Simulation summary

MoO2F2* + H* → MoO2F* + HF* on Mo(110) (10.7 H/nm² precoverage), 1.12 nm² cell
functional: harmonic transition-state theory on rev-vdW-DF2
remark: this method missed its lab check on clean surfaces' barriers; the barrier may be too high, as the path starts above the reactants' lowest state; only an estimate, as no saddle converged; may be too fast, as any rise to the separated fragments isn't counted
log10 of the forward rate constant in s⁻¹ (200 °C, per site at unit coverages): -6.3
log10 of the forward rate constant in s⁻¹ (300 °C, per site at unit coverages): -2.9
log10 of the forward rate constant in s⁻¹ (400 °C, per site at unit coverages): -0.4

step in which adsorbed RuHCl3 and adsorbed H react to give adsorbed RuCl3 and adsorbed H2 on Ru(0001)
functional: harmonic transition-state theory on optB88-vdW//rev-vdW-DF2
remark: the same calculation in rev-vdW-DF2 missed its lab check on barriers; only an estimate, as no saddle converged; further bonds break past the saddle
log10 of the forward rate constant in s⁻¹ (200 °C, per site at unit coverages): 3.5
log10 of the forward rate constant in s⁻¹ (300 °C, per site at unit coverages): 5.8
log10 of the forward rate constant in s⁻¹ (400 °C, per site at unit coverages): 7.4
log10 of the backward rate constant in s⁻¹ (300 °C, per site at unit coverages): 11.8

CH2F2(ads) → CHF2(ads) + H(ads) on the Rh(111) surface
functional: harmonic transition-state theory on rev-vdW-DF2
remark: this method missed its lab check on barriers
log10 of the forward rate constant in s⁻¹ (200 °C): 6.3
log10 of the forward rate constant in s⁻¹ (300 °C): 7.3
log10 of the forward rate constant in s⁻¹ (400 °C): 8.0
log10 of the backward rate constant in s⁻¹ (300 °C, per site at unit coverages): 5.1
log10 of the reaction probability per collision from the gas (300 °C): -5.8

conversion of surface-bound cyclo[CCHCH(O)CHCHCH] to cyclo[CCCH(O)CHCHCH] by O adatoms, with OH* as co-product, on Ir(211)
functional: harmonic transition-state theory on rev-vdW-DF2
remark: this method missed its lab check on barriers
log10 of the forward rate constant in s⁻¹ (200 °C, per site at unit coverages): -1.7
log10 of the forward rate constant in s⁻¹ (300 °C, per site at unit coverages): 0.9
log10 of the forward rate constant in s⁻¹ (400 °C, per site at unit coverages): 2.7
log10 of the backward rate constant in s⁻¹ (300 °C, per site at unit coverages): -0.6